Computed values

r2SCAN gives an N dangling bond (backed by two Ga and one Al) with O in place of the N near the interface of SiO2 on the polar faces of Al0.25Ga0.75N (1.1 Å into the Al0.25Ga0.75N from interface 2, the N face, (000-1), of Al0.25Ga0.75N against SiO2) (remark: one site in one model; shallow levels aren't counted) a defect charge q stable over the whole Al<sub>0.25</sub>Ga<sub>0.75</sub>N bandgap of 0.00 e. r2SCAN gives an N dangling bond (backed by three Ga) with added H near the interface of Al2O3 on Al0.25Ga0.75N(0001) (at a depth of 1.2 Å in Al<sub>0.25</sub>Ga<sub>0.75</sub>N, measured from interface 2 between its N face (000-1) and Al<sub>2</sub>O<sub>3</sub>) (remark: one site in one model; shallow levels aren't counted; a lower structure may be missing) a defect charge q stable over the whole Al<sub>0.25</sub>Ga<sub>0.75</sub>N bandgap of 0.00 e.